First-principles data

H₂O on the (101̄5) face of ruthenium precovered by N,N′-dimethylacetamidinate at 2.4 per nm², 1.69 nm² cell, Me-amd: N,N'-dimethylacetamidinate by RPBE//rev-vdW-DF2 (remark: the same calculation in rev-vdW-DF2 missed its lab check on clean surfaces; the clean surface's cell may differ in width) -> change in adsorbate binding energy from the clean surface (positive = weakened, negative = strengthened) 0.48 eV
SiH(CH₃)₃ adsorbed on Mo(110) with a precoverage of 2.9 (CH₃)₃CN nm⁻², slab area 1.75 × 10⁻¹⁴ cm² per cell by RPBE//rev-vdW-DF2 (remark: the same calculation in rev-vdW-DF2 missed its lab check on clean surfaces; an adsorbed state may be short-lived; it may split as it lands; the clean surface's cell may differ in width) -> change in adsorbate binding energy from the clean surface (positive = weakened, negative = strengthened) 0.00 eV
COOH* on hfac-precovered Rh(211) (1.7 hfac/nm²), 1.78 nm² cell, hfac: hexafluoroacetylacetonate by RPBE//rev-vdW-DF2 (remark: the same calculation in rev-vdW-DF2 missed its lab check on clean surfaces; the layer has a lower arrangement that the search missed; the search may have missed a lower arrangement of the layer; the clean surface's cell may differ in width) -> change in adsorbate binding energy from the clean surface (positive = weakened, negative = strengthened) -0.08 eV
atomic H adsorbed on Si-terminated tetragonal MoSi2(112) precovered with 3.6 (Cp) per nm², slab area 1.65 × 10⁻¹⁴ cm² per cell by optB88-vdW//rev-vdW-DF2 (remark: the same calculation in rev-vdW-DF2 missed its lab check on clean surfaces; the search may have missed a lower arrangement of the layer; the clean surface's cell may differ in width) -> change in adsorbate binding energy from the clean surface (positive = weakened, negative = strengthened) 0.34 eV
N₂ adsorbed on a (111) iridium surface already carrying 1.9 ethylcyclopentadienyl ligands per square nanometer, slab area 1.61 × 10⁻¹⁴ cm² per cell by r2SCAN+rVV10//rev-vdW-DF2 (remark: the same calculation in rev-vdW-DF2 missed its lab check on clean surfaces; the clean surface's cell may differ in width) -> change in adsorbate binding energy from the clean surface (positive = weakened, negative = strengthened) 0.12 eV
adsorbed SiHI₃ on the Ni-terminated δ-phase Ni₂Si(100) slab (lattice parameters b < a < c) with a preadsorbed PF₃ coverage of 2.9 nm⁻², slab area 1.05 × 10⁻¹⁴ cm² per cell by rev-vdW-DF2 (remark: this method missed its lab check on clean surfaces; the layer rearranges into a higher form than its reference, and a lower one may exist; an adsorbate has partly split; an adsorbed state may be short-lived; it may split as it lands) -> change in adsorbate binding energy from the clean surface (positive = weakened, negative = strengthened) 0.09 eV
Co(iPr-dad)2 adsorbed on Co/Si-terminated CoSi(100) precovered with 10.2 H per nm², 1.56 nm² cell, iPr-dad: 1,4-diisopropyl-1,4-diazabutadiene by optB88-vdW//rev-vdW-DF2 (remark: the same calculation in rev-vdW-DF2 missed its lab check on clean surfaces; it binds differently on the clean surface) -> change in adsorbate binding energy from the clean surface (positive = weakened, negative = strengthened) 0.69 eV
CO₂ adsorbed on the Si-terminated Mo₃Si(110) surface pre-covered by 17.0 O nm⁻², slab area 1.35 × 10⁻¹⁴ cm² per cell by r2SCAN+rVV10//rev-vdW-DF2 (remark: the same calculation in rev-vdW-DF2 missed its lab check on clean surfaces; the surface itself rearranges; the layer rearranges into a lower form than its reference; an adsorbed state may be short-lived; the layer has a lower arrangement that the search missed; the search may have missed a lower arrangement of the layer; may include a further rebuilding of the surface; it binds differently on the clean surface) -> change in adsorbate binding energy from the clean surface (positive = weakened, negative = strengthened) 0.11 eV
SiHCl2 adsorbed on Ni/Si-terminated NiSi(111) precovered with 1.9 Me-amd per nm², 1.54 nm² cell, Me-amd: N,N'-dimethylacetamidinate by r2SCAN+rVV10//rev-vdW-DF2 (remark: the same calculation in rev-vdW-DF2 missed its lab check on clean surfaces; the layer rearranges into a higher form than its reference, and a lower one may exist; the search may have missed a lower arrangement of the layer; the clean surface's cell may differ in width) -> change in adsorbate binding energy from the clean surface (positive = weakened, negative = strengthened) 0.04 eV
Co(tmeda)Cl2 adsorbed on Si-terminated CoSi2(111) precovered with 8.1 Cl per nm², 1.49 nm² cell, tmeda: tetramethylethylenediamine by RPBE//rev-vdW-DF2 (remark: the same calculation in rev-vdW-DF2 missed its lab check on clean surfaces; the surface itself rearranges; an adsorbed state may be short-lived; the clean surface was searched harder than the layer; it binds differently on the clean surface) -> change in adsorbate binding energy from the clean surface (positive = weakened, negative = strengthened) 0.17 eV
AlCl3 adsorbed on Al-terminated RuAl(100) precovered with 1.9 chd per nm², 1.61 nm² cell, chd: 1,3-cyclohexadiene by rev-vdW-DF2 (remark: this method missed its lab check on clean surfaces; the clean surface's cell may differ in width) -> change in adsorbate binding energy from the clean surface (positive = weakened, negative = strengthened) -0.16 eV
Ti(CH3NCH2)(N(CH3)2) adsorbed on Al-terminated Al3Ti(110) precovered with 8.6 C per nm², slab area 1.4 × 10⁻¹⁴ cm² per cell by rev-vdW-DF2 (remark: this method missed its lab check on clean surfaces; the surface itself rearranges; the layer rearranges into a higher form than its reference, and a lower one may exist; the program warned about an electronic state; the layer has a lower arrangement that the search missed; may include a further rebuilding of the surface) -> change in adsorbate binding energy from the clean surface (positive = weakened, negative = strengthened) -1.28 eV
WOF₄ adsorbate on a tetragonal WSi₂(112) slab with Si termination and a pre-existing Cl adlayer of 6.4 atoms nm⁻², slab area 1.24 × 10⁻¹⁴ cm² per cell by RPBE//rev-vdW-DF2 (remark: the same calculation in rev-vdW-DF2 missed its lab check on clean surfaces; the surface itself rearranges; the layer has a lower arrangement that the search missed; may include a further rebuilding of the surface; it binds differently on the clean surface) -> change in adsorbate binding energy from the clean surface (positive = weakened, negative = strengthened) 0.29 eV